compound & system & method & remark & Si 2p3/2 CLS (reference: Si bonded to N and 3 C in SiMe3(NMe2) vapor) [eV] \\
\hline
fluorinated monoclinic HfO2(001), with 7.6 bridging F per nm² & Si atom (bonded to N and 3 C) of intact adsorbed SiMe3(NMe2), coverage 0.95 per nm² & PBEsol ΔSCF on r2SCAN+rVV10 geometries & not checked against measurements; one of several forms of this termination; the surface is metastable, as it has a lower form & 0.43 \\